When SnS2 (R-3m) (+0.5% biaxial strain in the (10-10) plane) is calculated with HSE06+D3(BJ), the calculated minimum vertical band gap is 2.529 eV. Measurements on unstrained SnS2 (CdI2 type, P-3m1) find a smallest direct gap of 2.88 eV (single crystal, forbidden direct transitions, optical absorption). When BiInAu2Pd (P3m1, #156) is calculated with r2SCAN+rVV10, the DOS within ~0.2 eV of E_F is 0.402 states/eV per atom. When Rb5AgO2Te (P4/mmm) is calculated with r²SCAN, the electron effective mass m* is 0.60 m_e. We ran mTASK on Ce2S2Te (P-3m1, #164) and found that its total magnetic moment per atom is 0.4 μB per atom. When NiCo2Nb3Si3 (P3m1, #156) is calculated with r²SCAN, the cell parameter a is 3.854 Å, the cell length c is 10.55 Å, the calculated density is 6.602 g cm⁻³ and the mean nearest-neighbour (NN) spacing is 2.399 Å. We ran HSE on Zr6CrSb2 (P-62m) (-1% uniaxial strain along [1-100]) and found that its calculated E_gap is 0.0 eV. We ran GGA-PBEsol on PdRh3 (Imm2, #44) and found that its DOS within ~0.2 eV of E_F is 1.917 states/eV per atom and its average Fermi velocity is 2.566 10⁵ m/s. We ran SCAN on AlInO3 (R3c, #161) (-1.5% (0001) biaxial strain) and found that its calculated E_gap is 3.2 eV. When AuAgK2S2 (P-6m2, #187) (ordered P-6m2 structure with 50% unlike-atom pairs) is calculated with GGA-PBEsol, the enthalpy of formation is -0.6 eV atom⁻¹. When Nb5Pb (Cmmm) is calculated with AM05, the calculated E_gap is 0.0 eV. We ran rVV10 on NbTl2Br2I4 (I4/mmm, #139) and found that its DOS within ~0.2 eV of E_F is 0.904 states/eV per atom. When C6H8N2O4S (P21/m) is calculated with r2SCAN+D3(BJ) (remark: doubtful), the hole conductivity effective mass (directional harmonic mean) is 7.034 m_e.